First-principles data

S at the coincidence interface of Cu(111) with two sheets of 2H-MoS2, one solute atom per 1.04 nm², matched at 19:12 surface cells, rotated by 6.6°, MoS2 strained by -0.2% and -0.2% by r²SCAN+rVV10 (remark: not checked against measurements; an idealized interface, with no sites tried inside the MoS2; includes a transfer of charge that parted faces wouldn't have) => surface segregation energy, substitutional solute in bulk Cu to the MoS2 fracture surface, negative if bound 0.51 eV
interfacial Mn in the Cu(111)/TaN(111) coincidence cell (rocksalt TaN terminated by Ta), one solute atom per 0.72 nm², matched at 13:9 surface cells, rotated by 13.9°, TaN strained by -2.3% and -2.3% by DFT (r2SCAN) (remark: not checked against measurements; an idealized interface, with no sites tried inside the TaN; the partner has distorted; the conductor would break within itself first) => surface segregation energy, substitutional solute in bulk Cu to the TaN fracture surface, negative if bound -0.08 eV